First-principles data

## rutile GeO2 (P42/mnm), Mo substituting for Ge, 1 in 8
HSE results
substitution energy: 0.04 eV

## rhombohedral NiCu3Al (R3m)
r²SCAN results
magnetic moment per atom: 0.05 μB/atom